r-BN (R3m, #160) was studied in GFN1-xTB (tight binding), where its shear modulus (Hill average) equals 78.97 GPa, its Young's modulus (Hill average) equals 195.9 GPa, its elastic constant C11 equals 838.5 GPa, its elastic constant C12 equals 238.8 GPa and its elastic constant C13 equals 1.16 GPa. Experiment gives BN (cubic, F-43m) a shear modulus of 405 GPa (polycrystal, 298 K). Experiment gives BN (phase not stated) a Young's modulus of 83 GPa (ceramic, hot-pressed, 5% porosity).
Within MACE-MPA-0 (machine-learned potential), WTaAl4 (Imma) is found to have a shear modulus (Hill average) of 53.14 GPa, a Young's modulus (Hill average) of 143.4 GPa, a Poisson's ratio (Hill average) of 0.350, a longitudinal speed of sound in a polycrystal of 5.216 km/s, a transverse speed of sound in a polycrystal of 2.508 km/s and an elastic Debye temperature of 336.8 K.
β-Ti was studied in SevenNet-0 (machine-learned potential) (remark: doubtful: the cell is unstable against strain in DFT), where its shear modulus (Hill average) equals 7.10 GPa, its Young's modulus (Hill average) equals 20.77 GPa, its elastic constant C11 equals 96.98 GPa, its elastic constant C12 equals 91.70 GPa, its elastic constant C44 equals 13.40 GPa and its Poisson's ratio (Hill average) equals 0.463. When it is measured, the shear modulus is 15.3 GPa (β (bcc), 1273 K, average computed from measured single-crystal constants). When Ti (P63/mmc) is measured, the Young's modulus is 110 GPa (approximate). When Ti (hcp, P63/mmc) is measured, the Poisson's ratio is 0.34.
Within PET-MAD-S 1.6 (machine-learned potential), ZrMoN<sub>2</sub> (P-6m2, #187) is found to have a shear modulus (Hill average) of 148.8 GPa, a Young's modulus (Hill average) of 363.6 GPa, an elastic constant C11 of 419.1 GPa, an elastic constant C12 of 147.0 GPa, an elastic constant C13 of 88.19 GPa and an elastic constant C33 of 472.3 GPa.
Sn<sub>2</sub>GeSi (R3m, #160) was studied in PET-OMAD-S (machine-learned potential), where its shear modulus (Hill average) equals 18.94 GPa, its Young's modulus (Hill average) equals 50.45 GPa, its elastic constant C11 equals 72.29 GPa, its elastic constant C12 equals 33.17 GPa, its elastic constant C13 equals 37.70 GPa and its elastic constant C33 equals 94.21 GPa.
Within PET-OMat-S (machine-learned potential), In<sub>5</sub>Sb<sub>4</sub>Bi (Cm, #8) is found to have a shear modulus (Hill average) of 13.95 GPa, a Young's modulus (Hill average) of 36.76 GPa, a Poisson's ratio (Hill average) of 0.317, a longitudinal speed of sound in a polycrystal of 3.033 km/s, a transverse speed of sound in a polycrystal of 1.570 km/s and an elastic Debye temperature of 156.7 K.
SrGa2P2 (P63/mmc) was studied in GGA-PBE, where its shear modulus (Hill average) equals 44.37 GPa, its Young's modulus (Hill average) equals 106.5 GPa, its elastic constant C11 equals 119.5 GPa, its elastic constant C12 equals 29.65 GPa and its elastic constant C13 equals 29.07 GPa.
Within PET-OMat-S (machine-learned potential), TiNbCP (R3m, #160) is found to have a shear modulus (Hill average) of 112.3 GPa, a Young's modulus (Hill average) of 281.8 GPa, an elastic constant C11 of 330.6 GPa, an elastic constant C12 of 106.4 GPa, an elastic constant C13 of 132.3 GPa and an elastic constant C33 of 321.5 GPa.